Calculated properties

Q: What does r2SCAN meta-GGA give for the (010) face of Zn2OH(OH) (space group Pmn21)?
A: The surface energy is 0.15 J/m².

Task: estimate the r2SCAN+rVV10 result for NaLa2FeO6 (space group P21/c).
Answer: largest atomic moment 2.38 μB, magnetisation 0.00 T and lead of parallel spins over the best other order -4 meV per magnetic atom

Task: estimate the PET-MAD corrected by r2SCAN+U, by classical dynamics result for LaBiMgGeO6 (space group R3) (element: O, temperature: 1200, vacancies: 2).
Answer: log10 of O's tracer diffusion coefficient (or its upper limit) at 1200 K with 2% of its sites empty, in dynamics under a potential corrected by DFT -6.19 cm²/s, log ionic conductivity of O (or its upper limit) at 1200 K with 2% of its sites empty -0.64 log₁₀ of S/cm and activation energy of O's diffusion with 2% of its sites empty, in dynamics under a potential corrected by DFT 0.43 eV

Q: What does r2SCAN meta-GGA give for the CsThAu2Sb2 (0001) surface (space group P63/mmc) (another cut)?
A: The surface energy is 0.52 J/m².

Q: What does r2SCAN meta-GGA give for Cs11Sb3O13 (space group Pm)?
A: The bulk modulus is 16 GPa.

Task: estimate the HSE06 hybrid DFT result for Bi3NbO7 (space group C2221).
Answer: formation energy -1.66 eV per atom

Task: estimate the r2SCAN meta-GGA result for Gd2Bi4O9 (space group I4/m) (remark: the magnetic order is undecided).
Answer: magnetic moment 0.00 μB per atom

Task: estimate the r2SCAN meta-GGA result for Hf3B4Bi (space group P-6m2).
Answer: formation energy -0.74 eV per atom

Task: estimate the r2SCAN meta-GGA result for KFe12Sb6 (space group P-31m).
Answer: formation energy 0.01 eV per atom

Task: estimate the the study of doping limits (r2SCAN+rVV10, against HSE06's band edges) result for Mo4PoTe7 (space group P-3m1).
Answer: p-type doping limit above the valence-band top -0.80 eV and n-type doping limit below the conduction-band bottom -0.75 eV

Q: What does r2SCAN meta-GGA give for GdMg11TiSi11O36 (space group Pm)?
A: The density is 4.44 g/cm³, the energy above competing phases is 266 meV/atom and the cohesive energy is 5.86 eV/atom.

Task: estimate the DFT (PBEsol) result for VPt8 (space group I4/mmm).
Answer: volume 14.7 Å³ per atom

Task: estimate the r2SCAN+rVV10 result for the CuCdZnTe3 (11-2) surface (space group Cm).
Answer: surface energy 0.51 J/m²

Task: estimate the r2SCAN meta-GGA result for SrNi4B (space group Imma).
Answer: density 7.16 g/cm³, energy above competing phases 40 meV/atom, cohesive energy 4.60 eV/atom and states at Fermi level 0.60 per eV per atom

Task: estimate the r2SCAN meta-GGA result for Dy2Ru2Sn (space group C2/c).
Answer: volume 21.3 Å³ per atom

Task: estimate the r2SCAN meta-GGA result for Sr4AgTe5 (space group I4/m).
Answer: magnetic moment 0.00 μB per atom

Q: What does DFT (PBEsol) give for CsNb5W4Si18N36 (space group P-6)?
A: The volume is 13.5 Å³ per atom.

Q: What does r2SCAN meta-GGA give for HfNi2Si2 (space group I4/mmm)?
A: The volume is 13.3 Å³ per atom.

Q: What does r2SCAN+rVV10 give for Cs2MgBeAs2 (space group Ibam)?
A: The bulk modulus is 25 GPa.

Task: estimate the r2SCAN meta-GGA result for the Ca2NiTeO6 (011) surface (space group P21/c) (remark: may be polar).
Answer: surface energy 1.81 J/m²

Task: estimate the r2SCAN, against HSE06's band edges result for a B dopant on a Si site in NaInSi2P4 (space group I-4).
Answer: defect's donor level, below the conduction-band bottom 0.51 eV, defect's acceptor level, above the valence-band top 1.13 eV and defect's deepest level, from the nearer band edge 0.51 eV

Task: estimate the r2SCAN+rVV10 result for CdF2 (space group P42/mnm).
Answer: hole mass in the lightest direction 2.12 mₑ, hole mass in the heaviest direction 3.26 mₑ, distance from the holes' edge to the other spin's 0.00 eV and holes' distance to the next band at their edge 0.36 eV

Task: estimate the r2SCAN meta-GGA result for the Ta4GeC3 (0001) surface (space group R-3m).
Answer: surface energy 1.37 J/m²

Q: What does r2SCAN meta-GGA give for the NiAs2O6 (2-1-12) surface (space group P-31m)?
A: The surface energy is 1.18 J/m².

Q: What does r2SCAN meta-GGA give for Mn2Pd3Pb (space group P4/nmm)?
A: The density is 9.89 g/cm³, the energy above competing phases is 67 meV/atom, the cohesive energy is 3.99 eV/atom and the states at Fermi level is 0.25 per eV per atom.

Q: What does the study of doping limits (r2SCAN, against HSE06's band edges) give for ordered Mg0.5Cd0.5S (space group Pna21)?
A: The p-type doping limit above the valence-band top is 0.30 eV and the n-type doping limit below the conduction-band bottom is -0.36 eV.

Task: estimate the HSEsol result for Cs4Be3As2S2 (space group Cccm).
Answer: theoretical band gap 1.93 eV

Task: estimate the r2SCAN meta-GGA result for Ba2P7Br (space group P21/m).
Answer: bulk modulus 31 GPa

Task: estimate the r2SCAN meta-GGA result for MnTiO4 (space group Cmmm).
Answer: density 4.70 g/cm³, energy above competing phases 20 meV/atom and cohesive energy 5.86 eV/atom

Q: What does r2SCAN meta-GGA give for the (100) surface of InAlI3 (space group P21/c)?
A: The surface energy is 0.07 J/m².

Q: What does r2SCAN+rVV10 give for Ba3InS4Cl (space group I4/mcm)?
A: The binding energy of a hydrogen-like donor is 39.4 meV, the orbital radius of a hydrogen-like donor is 11.3 Å and the static permittivity that screens a point charge is 16.9.

Task: estimate the r2SCAN meta-GGA result for the Ni4As3P2 (10-13) surface (space group P-6m2) (no spin).
Answer: surface energy 0.91 J/m²